When FeCoB2 [#11] (biaxially strained by -2% in the (100) plane) is calculated with PET-OMat-S (machine-learned potential), the volume is 7.7 Å³ per atom.

When MnNiSb6 [#12] is calculated with DFT (LDA), the electronic DOS in a window of about ±0.4 eV centered on the Fermi energy is 0.462 states/eV per atom, the spin polarization ratio near the Fermi energy is -57.70 % and the maximum spin magnetic moment on a single atom is 1.189 μB.